compound; symmetry; functional; result
Ba2RbIO6; No. 148; r2SCAN shifted to the HSE06 gap; "n_o(589 nm) 1.83; refractive index for 589 nm light polarised parallel to the c-axis 1.82"
NbLaNaKO5; No. 129; r2SCAN shifted to the HSE06 gap; "n_o(589 nm) 1.91; refractive index for 589 nm light polarised parallel to the c-axis 1.90"
Sr3OS2; No. 15; r2SCAN shifted to the HSE06 gap; "refractive index for 589 nm light polarised parallel to the c-axis 2.07; real part of the refractive index for E ∥ b at 589 nm 2.09; index of refraction for 589 nm light polarized perpendicular to the bc-plane 2.09"
Mn3Mg8O11; No. 166; r2SCAN+U shifted to the HSE06 gap; "n_o(589 nm) 1.82; refractive index for 589 nm light polarised parallel to the c-axis 1.83"
AlNaCs2Sb2; No. 72; r2SCAN+rVV10 shifted to the HSE06 gap; "refractive index n_a at 589 nm 3.30; real part of the refractive index for E ∥ b at 589 nm 3.09; refractive index for 589 nm light polarised parallel to the c-axis 3.57"
US2Br2; No. 12; r2SCAN+rVV10 shifted to the HSE06 gap; "index of refraction at 589 nm for light polarized 39° from the c-axis 2.09; refractive index at 589 nm in a direction 18° from the a axis 2.22; real part of the refractive index for E ∥ b at 589 nm 2.27"
Li3MnFe2(BO3)3; P1; r2SCAN+U shifted to the HSE06 gap; "refractive index at 589 nm nearly normal to the bc plane 1.74; principal refractive index at 589 nm (11° from b) 1.78; index of refraction at 589 nm for light polarized 18° from the c-axis 1.79"
Zr(AsO4)F; C2/m; r2SCAN shifted to the HSE06 gap; "real part of the refractive index for E ∥ b at 589 nm 1.79; refractive index at 589 nm in a direction 14° from the a axis 1.83; index of refraction at 589 nm for light polarized 31° from the c-axis 1.86"
Sr2GdTaO6; P21/c; r2SCAN shifted to the HSE06 gap; "refractive index n for 589 nm light polarised almost normal to the a–b plane 2.00; real part of the refractive index for E ∥ b at 589 nm 2.00; refractive index at 589 nm in a direction 4° from the a axis 2.01"
Cs2EuAt4; I4/mmm; r2SCAN+rVV10 shifted to the HSE06 gap; "n_o(589 nm) 1.83; refractive index for 589 nm light polarised parallel to the c-axis 1.82"
C13H13ClCuN2O3; No. 2; r2SCAN+rVV10 shifted to the HSE06 gap; "principal refractive index at 589 nm (59° from b) 1.55; refractive index at 589 nm in a direction 17° from the a axis 1.89; index of refraction at 589 nm for light polarized 43° from the c-axis 2.05"
RuMg2H4; No. 63; r2SCAN shifted to the HSE06 gap; "refractive index n_a at 589 nm 2.41; real part of the refractive index for E ∥ b at 589 nm 2.66; refractive index for 589 nm light polarised parallel to the c-axis 2.74"
C10H12ClCuNO4; No. 2; r2SCAN+rVV10 shifted to the HSE06 gap; "principal refractive index at 589 nm (41° from b) 1.58; index of refraction at 589 nm for light polarized 38° from the c-axis 1.71; refractive index at 589 nm in a direction 12° from the a axis 1.72"
RbKAuAs; Ama2; r2SCAN+rVV10 shifted to the HSE06 gap; "refractive index n_a at 589 nm 3.55; real part of the refractive index for E ∥ b at 589 nm 3.52; refractive index for 589 nm light polarised parallel to the c-axis 2.71"
Eu2Mo4O15; P-1; r2SCAN shifted to the HSE06 gap; "principal refractive index at 589 nm (56° from b) 2.01; index of refraction at 589 nm for light polarized 20° from the c-axis 2.05; refractive index at 589 nm in a direction 26° from the a axis 2.09"
V2BiLuO8; No. 119; r2SCAN shifted to the HSE06 gap with spin–orbit coupling; "n_o(589 nm) 2.23; refractive index for 589 nm light polarised parallel to the c-axis 2.45"
CsRbGd2Te4; P-6m2; r2SCAN+rVV10 shifted to the HSE06 gap; "n_o(589 nm) 2.93; refractive index for 589 nm light polarised parallel to the c-axis 2.65"
PuPb2CsBr8; No. 10; r2SCAN+rVV10 shifted to the HSE06 gap; "index of refraction at 589 nm for light polarized 25° from the c-axis 1.82; real part of the refractive index for E ∥ b at 589 nm 1.89; refractive index at 589 nm in a direction 26° from the a axis 1.90"
C20H28CoNa2O26; No. 2; r2SCAN+U+rVV10 shifted to the HSE06 gap; "refractive index at 589 nm in a direction 23° from the a axis 1.48; principal refractive index at 589 nm (35° from b) 1.83; RI (λ = 589 nm, ⊥ ab plane) 1.84"
BiMgNa; No. 129; r2SCAN shifted to the HSE06 gap with spin–orbit coupling; "n_o(589 nm) 3.80; refractive index for 589 nm light polarised parallel to the c-axis 3.69"
Bi2WO6; C2/m; r2SCAN shifted to the HSE06 gap; "index of refraction at 589 nm for light polarized 30° from the c-axis 2.47; refractive index at 589 nm in a direction 42° from the a axis 2.52; real part of the refractive index for E ∥ b at 589 nm 2.57"
K2CoCl2F4; C2/m; r2SCAN+U shifted to the HSE06 gap; "real part of the refractive index for E ∥ b at 589 nm 1.74; index of refraction at 589 nm for light polarized 8° from the c-axis 1.75; refractive index at 589 nm nearly normal to the bc plane 2.35"
GeWF6; R-3; r2SCAN+U shifted to the HSE06 gap; "n_o(589 nm) 1.77; refractive index for 589 nm light polarised parallel to the c-axis 1.80"
PaGa2PbBr8; No. 10; r2SCAN+rVV10 shifted to the HSE06 gap; "refractive index at 589 nm in a direction 43° from the a axis 1.97; real part of the refractive index for E ∥ b at 589 nm 2.03; index of refraction at 589 nm for light polarized 45° from the c-axis 2.10"